r2SCAN predicts that migration of the Ar interstitial in titanium disilicide [Fddd, no. 70] (at rest Ar takes a site of Si and pushes that atom out, with a the shortest axis and c the longest, at the highest saddle for diffusion within the (010) plane, Ar next to 4 Ti and 6 Si, host Si displaced off the lattice sites) has an Ar vibrational energy ħω (lowest of three modes, frozen host lattice) of 26 meV, an energy quantum of the second-highest of the three localised argon vibrations with the host held fixed of 27 meV and a highest of the three localised-mode energies of argon (frozen host) of 35 meV. r2SCAN gives the V_Si–Ar complex in rhodium silicide [Pnma, no. 62] (Ar next to 6 Rh and 4 Si) an Ar vibrational energy ħω (lowest of three modes, frozen host lattice) of 26 meV, an energy quantum of the second-highest of the three localised argon vibrations with the host held fixed of 28 meV and a highest of the three localised-mode energies of argon (frozen host) of 29 meV. r2SCAN gives migration of the Ar interstitial in iridium monosilicide [Pnma, no. 62] (on the way Ar takes a site of Si and pushes that atom out, at the highest saddle for diffusion within the (001) plane, Ar next to 3 Ir and 3 Si, host Ir/Si displaced off the lattice sites) an energy ħω of the lower of the two Ar modes transverse to the diffusion path (frozen lattice) of 24 meV and a vibrational quantum of Ar for the higher of two modes orthogonal to the reaction coordinate (rigid host) of 44 meV.